bare (0001) β-Si3N4, C atom (in C12H9Co2O6; bonded to O and Co, and to N of the surface; one of 2 alike) of reacted dicobalt hexacarbonyl tert-butylacetylene (split into C12H9Co2O6 (on N and Si) and H (on N)), adsorption density 0.67 nm⁻² by PBEsol ΔSCF on r2SCAN+rVV10 geometries (remark: not checked against measurements; the surface is metastable, as it has a lower form; other products may be lower; less sure, as electrons probably drifted into a level that the hole pulls down) → core-level C 1s binding-energy shift (relative to C bonded to O and Co in gaseous CCTBA, a mean over 6 such atoms) -0.88 eV
SnF4(001) surface, reaction SnBr2* + 2 F* → Sn vacancy + SnF2Br2(g) at a top Sn atom (originally bonded to 6 F), surface area of 1.65 nm² per cell by rev-vdW-DF2//r2SCAN+rVV10 (remark: not checked against measurements; a state may be metastable) → desorption energy of the etching product 2.15 eV
4H-SiC in P63mc, oxygen-carbon pair (O_i–C_i), 4H polytype, charge -2, C1 symmetry, local vibrational mode: the highest of 4 found about its light atoms by r²SCAN → KE(defect C)/KE(mode) 0.51, fraction of the mode's kinetic energy on one C atom 1.47 Å from the defect C atom 0.42, fraction of the mode's kinetic energy on a Si atom 1.74 Å from the defect's C atom 0.03, angle between the c axis and the displacement of the defect C atom 72 °
(CH3)3SiCl adsorbed on bare Ru(10-10), associative (non-dissociative) adsorption at 1.09 nm⁻² by vdW-DF2 (remark: at best metastable, as a reacted form is lower in r2SCAN+rVV10) → length of the shortest adsorbate-to-surface Cl-Ru bond 2.71 angstrom
initially bare InP(110), after adsorbing 8.2 HCl per nm², removal of one surface atom as InCl(g), 1.47 nm² cell by RPBE//r2SCAN+rVV10 (remark: not checked against measurements; a rebuilt layer, which a real surface needn't reach; an upper bound) → lowest removal energy found among the sites, with any ligands supplied by the surface 1.97 eV
SiHMe3 adsorbed on amorphous HfO2 with 6.7 F per nm², associative (non-dissociative) adsorption at 0.84 nm⁻² by r2SCAN+rVV10 (remark: not checked against measurements; one small patch, and a learned potential made the glass; the surface is metastable, as it has a lower form) → adsorption energy E_ads (negative = exothermic) -0.87 eV
CH3 adsorbed on Mo(321) already carrying 3.0 (CH3)3CN adsorbates per square nanometre, in-plane cell area 1.67 nm² by optB88-vdW//rev-vdW-DF2 (remark: the same calculation in rev-vdW-DF2 missed its lab check on clean surfaces; the layer has a lower arrangement that the search missed; the search may have missed a lower arrangement of the layer; the clean surface was searched harder than the layer; the clean surface's cell may differ in width) → change in adsorbate binding energy from the clean surface (positive = weakened, negative = strengthened) 0.11 eV
reaction CH2CHCH2* → CH2CHCH* + H* on Si-terminated MnP-type RhSi(011) (axes b < a < c) precovered with 6.3 Cl per nm², in-plane cell area 1.58 nm² by r2SCAN+rVV10//rev-vdW-DF2 (remark: the same calculation in rev-vdW-DF2 missed its lab check on clean surfaces' barriers; the barrier may be too low, as DFT didn't follow the whole path) → activation barrier relative to the adsorbed reactant 1.03 eV, reverse reaction barrier with respect to separately adsorbed products 1.32 eV, ΔE_TS relative to the clean surface (gas-phase reference for both) 0.75 eV
OH-terminated α-cristobalite SiO2(101) with 4.9 OH nm⁻² as single silanols, reaction O-SiH2(NEt2)* + N2H4 → O-SiH2(NHNH2)* + HNEt2 (co-reactant's ligand exchange; following O-H* + SiH2(NEt2)2 → O-SiH2(NEt2)* + HNEt2; the grafted Si is bonded to one O of the surface), in-plane supercell area of 1.63 nm² by HSE06-D3(BJ)//r2SCAN+rVV10 with a ωB97M-V cluster correction (remark: r2SCAN+rVV10 missed its lab check on barriers; a higher saddle may lie on the way) → intrinsic activation energy (adsorbed state to transition state) 0.90 eV, E(TS) − E(separated reactants) 0.03 eV, effective barrier with desorption included (largest climb from any state to a later one along the reaction path) 1.00 eV
monoclinic Ga2O3, hydrogen-titanium pair (H_i–Ti_Ga), charge +1, spin 1/2, on the Ga site with 6 O at a mean 2.00 Å, about C1 symmetry, nucleus: Ga with 6 O at 1.92 to 2.13 Å, 3.19 Å from the atom with the most spin by HSE (remark: the isotropic part lacks core polarization) → ⁶⁹Ga A-tensor eigenvalue of least magnitude 49.3 MHz, intermediate-magnitude principal value of the ⁶⁹Ga hyperfine tensor 49.7 MHz, largest-magnitude principal value of the ⁶⁹Ga hyperfine tensor 52.0 MHz
diamond cubic Si, tellurium-platinum pair (TeSi–PtSi), total magnetization (μB): 1 for q = +1, 0 for q = 0 by HISS (remark: the spin is unsure) → mass-weighted displacement ΔQ between charge states +1 and 0 2.88 amu^½ Å, largest single-atom relaxation between charge states +1 and 0 0.14 angstrom
gaseous ICl2, name: iodine dichloride by binary-encounter-Bethe (BEB) theory on G0W0 levels//ωB97X-D3(BJ) (remark: not checked against measurements) → Maxwellian-averaged ionization rate coefficient at an electron temperature of 2 eV 3.3e-16 m³/s, Maxwellian-averaged ionization rate coefficient at an electron temperature of 3 eV 2.9e-15 m³/s, Maxwellian-averaged ionization rate coefficient at an electron temperature of 5 eV 1.9e-14 m³/s, Maxwellian-averaged ionization rate coefficient at an electron temperature of 10 eV 9.5e-14 m³/s
one Hf atom on free-standing monolayer h-BN with a Stone-Wales defect, at the transition state for passing through by r2SCAN+rVV10 (remark: the atom heals the defect) → vertical displacement from the sheet midplane, upward positive 2.17 angstrom, net Bader charge of Hf 0.60 e, m_Hirshfeld(Hf) 1.26 μ_B, total magnetization 2 μ_B, minimum Hf–N distance 2.37 angstrom, minimum Hf–B distance 2.55 angstrom
A-La2O3, hydrogen-vacancy pair (H_i–Va_O), charge -3, spin 1, on the O site with 4 La at a mean 2.39 Å, about C3v symmetry, nucleus: La with 7 O at 2.36 to 2.87 Å and 1 H at 2.38 Å, 3.76 Å from the atom with the most spin by HSE (remark: hardly checked against measurements for such a metal; not fully relaxed; the orbital term is left out, and may be large; the isotropic part lacks core polarization) → isotropic part of the ¹³⁹La hyperfine tensor -8.19 MHz, lanthanum-139 axial hyperfine parameter b (with A∥ = a + 2b) -0.35 MHz
HfSiO4 in I41/amd, B on Si's site next to Y on Hf's site, charge -1, spin 1/2, about Cs symmetry, nucleus: Si with 4 O at 1.62 to 1.63 Å, 4.84 Å from the atom with the most spin by HSE → Voronoi spin population of the atom 0.000 electrons
acidic Zr–O hydrolysis (cluster: Zr(OH)F2-OZr(OH)3, model for: ZrO2, etchant: aq. H3O⁺), extra explicit H2O: 3, etchant: 1 mol/L, reaction type: hydrolysis by r2SCAN-D4/SMD//B3LYP-D4 (remark: this method missed its lab check; the change with temperature is unreliable; the metal has fewer neighbors than in many solids, so may react far more easily than its film; the metal may hold too few waters; ωB97M-V's barriers on metals are below measured ones; forms with a further bridge, which can be much lower, were left out) → log10 of the pseudo-first-order Eyring rate constant per bond in s⁻¹ at 80 °C and 1 mol/L etchant 4.7, log10 of the pseudo-first-order Eyring rate constant per bond in s⁻¹ at 160 °C and 1 mol/L etchant 6.2
a-In–Ga–Zn–O with cation ratio In:Ga:Zn = 2:1:2, O atom (bonded to 3 In and 1 Ga; 3.36 Å from the defect) at an O vacancy holding one H (charge -1; as H on metal; the missing O was bonded to 2 In and 1 Ga; nearest metals Ga at 1.6 Å, In at 1.6 Å, In at 2.8 Å, Ga at 3.2 Å and Zn at 3.5 Å) by r²SCAN (remark: such values missed their lab check; a learned potential made the glass; it may ionize in a larger cell; metals trap two of the electrons, and in HSE06 such forms are almost never as stable as charge +1) → electric quadrupole coupling constant C_Q of the O-17 nucleus 3.16 MHz, EFG asymmetry parameter η 0.37
gaseous Ni(C12H28NP2SeTe)2 (C12H28NP2SeTe has SMILES CC(C)P(=[Se])(N=P([Te-])(C(C)C)C(C)C)C(C)C), from the crystal with space group P-1, 1 formula unit per primitive cell by rev-vdW-DF2 → lowest normal-mode frequency (harmonic) 9 cm^-1
(V_O + 2H) defect near the interface of orthorhombic Hf0.5Zr0.5O2(100) on an amorphous SiO2 layer, in o-Hf0.5Zr0.5O2, 3.0 Å away from interface 1 by r²SCAN (remark: one site in one model; a nearby site is lower; a lower state of another sort isn't counted; not checked against measurements) → binding energy (positive if bound) relative to 2 separate atoms of interstitial H 6.2 Å into the orthorhombic Hf0.5Zr0.5O2 (Fermi level at mid-gap of orthorhombic Hf0.5Zr0.5O2) 0.43 eV
wurtzite AlN, zinc-germanium pair (ZnAl–GeAl), charge +1, spin 1/2, about C1 symmetry, nucleus: Al with 4 N at 1.87 to 1.90 Å, 1.9 Å from the atom with the most spin, the higher in isotropic coupling's size of 2 such by HSE → quadrupole coupling constant C_Q(²⁷Al) 4.82 MHz, EFG asymmetry parameter η 0.53, Voronoi spin population of the atom -0.003 electrons, integrated s spin density inside the atomic PAW sphere -0.003 electrons, spin-up minus spin-down p occupation in the atom's PAW sphere -0.004 electrons, d-orbital spin population in the atom's PAW sphere 0.003 electrons
the reaction Al(CH3CH(CH2)CH3)2* → Al(CH3CH(CH2)CH3)* + CH3CH(CH2)CH3* on Al/Cu-terminated θ-CuAl2(101) by r2SCAN+rVV10//rev-vdW-DF2 (remark: the same calculation in rev-vdW-DF2 missed its lab check) → activation barrier relative to the adsorbed reactant 0.35 eV
the reaction CHCHCHCC* → C2H2* + CHCC* on Hf/N-terminated HfN(100) by r2SCAN+rVV10//rev-vdW-DF2 (remark: not checked against measurements) → reaction energy with each species adsorbed separately 0.67 eV
(0001)-oriented wurtzite-phase ZnO, surface-hydroxylated to 5.6 bridging OH groups/nm², surface Zn atom (bonded to 4 O; 1.3 Å below the adsorbate-free surface's top heavy atom; Zn-O 1.96 to 2.02 Å; one of 2 alike) beside the adsorbed product of the step O-H* + O-GaMe2* → (O)2GaMe* + CH4 (earlier: GaMe3 binds at O-H and loses Me as CH4), adsorption density 0.92 nm⁻² by PBEsol ΔSCF on r2SCAN+rVV10 geometries (remark: its lab check passed, but had no case like this; the slab has an unscreened polarization field; the slab's own field lowers the top's lines by roughly 0.2 eV against the substrate's; its calibration, in a metal, may not carry over; the product may have lower forms) → BE(Zn 2p3/2) relative to E_vac of the surface prior to adsorption (single-line experimental calibration) 1023.93 eV
acetic acid adsorbed on bare rutile GeO2(110), associative (non-dissociative) adsorption at 0.93 nm⁻² by HSE06-D3//r2SCAN+rVV10 (remark: depends on the slab's thickness; at best metastable, as a reacted form is lower in r2SCAN+rVV10) → adsorption energy E_ads (negative = exothermic) -1.49 eV
amorphous oxide of Ga and Zn in the atomic ratio 1:2, O atom (bonded to 2 Ga and 1 Zn; 3.90 Å from the defect) at an O vacancy holding one H (charge -1; as H on metal; the missing O was bonded to 1 Ga and 2 Zn; nearest metals Zn at 1.3 Å, Zn at 2.0 Å, Ga at 2.7 Å, Ga at 3.2 Å and Ga at 3.4 Å) by HSE06 on r2SCAN geometries (remark: such values missed their lab check; a learned potential made the glass; metals trap two of the electrons, and in HSE06 such forms are almost never as stable as charge +1) → electric quadrupole coupling constant C_Q of the O-17 nucleus 5.36 MHz
ordered In0.5Al0.5P in P-4m2, nickel interstitial defect (Ni_i) by r2SCAN with HSE06 band edges (remark: a lower state may be missing; less sure for a partly filled d or f shell; a charge may not be stable) → (2+/+) double donor level above the valence band 0.13 eV, (2+/+) double donor level below the conduction band 2.14 eV
ALD surface step IrCl(CO)3* + Si* → Ir(CO)3* + SiCl* on Ir(111) with 7.8 nm⁻² of preadsorbed Si, in-plane cell area 1.03 nm² by RPBE//rev-vdW-DF2 (remark: the barrier may be far too high, as the path may not begin at the reactant's lowest pose; only an estimate, as no saddle converged) → ΔE_TS relative to the clean surface (gas-phase reference for both) 1.91 eV
thermal ALD of ScSi on Sc/Si-terminated ScSi(010) (axes c < a < b) from Sc(Me-amd)Cp2, then Si2Cl6, then H2, doses: 10 Pa for 2 s then 100 Pa for 10 s then 100 Pa for 10 s, with 5 s purges, Me-amd: N,N'-dimethylacetamidinate by a mean-field microkinetic model on optB88-vdW//rev-vdW-DF2 (worse than guessing on published processes) (remark: this model missed its lab check; the model has no silicide that is richer in Si; the precursor already loosens a ligand as it lands; the model has no sink for the precursor's carbon, so any that stays limits growth; some by-products' volatility is assumed; saturation is unsure, as dense layers rebuild the surface; no growth of ScSi, with solid SiC favoured; that may be false, as this functional puts deposition too far uphill) → net Sc GPC at 100 °C 0.00 atoms/nm², net Sc GPC at 200 °C 0.00 atoms/nm², net Sc GPC at 300 °C 0.00 atoms/nm²
splitting of surface-bound SiH2Br2 into surface-bound SiH2Br and one bromine adatom on the silicon/titanium-terminated (131) face of C54 TiSi2 (a-axis shortest, c-axis longest) by RPBE//rev-vdW-DF2 (remark: it probably has a faster way to split) → apparent activation barrier, referenced to the gas-phase reactant -0.71 eV
intermediate in the aqueous cleavage of the Si-H bond of Si(SiH3)3-H (a cluster model of silicon) by OH⁻, 4 further explicit waters, etchant at 1 mol/L, associative path; at this point: adduct by B3LYP-D4/C-PCM → interatomic distance r(Si-H) for the bond to the departing group 1.612 angstrom, Si–O bond distance (new bond) 1.906 angstrom, angle between the newly bound group and the leaving group at the reaction center 177 °
amorphous oxide of Ga and Zn in the atomic ratio 2:1, O atom (bonded to 3 Ga and 1 Zn; 3.79 Å from the defect) at interstitial H (charge +1; as a hydroxyl; nearest metals Ga at 2.3 Å, Zn at 2.6 Å, Zn at 2.6 Å, Ga at 3.1 Å and Zn at 3.1 Å) by r²SCAN (remark: not checked against measurements; a learned potential made the glass; without the cell's charged background, about 0.2 eV higher per unit of positive charge; with the core hole its sign may differ) → O 1s binding energy shift without final-state effects, relative to the O average in the defect-free film 0.91 eV, O 1s binding energy shift in the initial-state approximation, relative to the same atom without the defect -0.29 eV
ordered Mg0.5Zn0.5O in Pmc21, substitutional lithium impurity at the magnesium site (LiMg), ordered structure, atoms exchanged with the bulk elements by rev-vdW-DF2 with HSE06 band edges (remark: not checked against measurements) → formation energy (E_F = E_g/2) 2.86 eV, energetically most favorable charge state, Fermi level halfway between VBM and CBM -1 e